{"compound": "C₂₈F₁₄O₆", "space_group": "No. 14", "method": "rVV10", "bulk modulus B [GPa]": 11}